DFT-r2SCAN gives the (101) twin boundary in monoclinic HfO2 with Al substituted on a Hf site (replacing Hf 3.5 Å from the boundary plane, charge state of -1, 0.82 nm² of boundary per solute) (remark: not checked against measurements; no finite-size charge correction) a segregation energy relative to a substitutional site in bulk HfO2 (negative = favorable segregation) of 0.06 eV.